DFT results

Q: What does r2SCAN ΔSCF on r2SCAN+rVV10 geometries give for a surface Zn atom (bonded to 4 O; 1.3 Å below the adsorbate-free surface's top heavy atom; one of 2 alike) beside reacted EtOH (split into C2H5O (on Zn) and H (on O)) on (0001) face of wurtzite-structure ZnO after hydroxylation, carrying 5.6 OH bridges per nm² (coverage 0.92 per nm²) (remark: the slab has an unscreened polarization field; other products may be lower)?
A: The final-state contribution to the Zn 2p3/2 core-level shift relative to the substrate peak is 0.20 eV.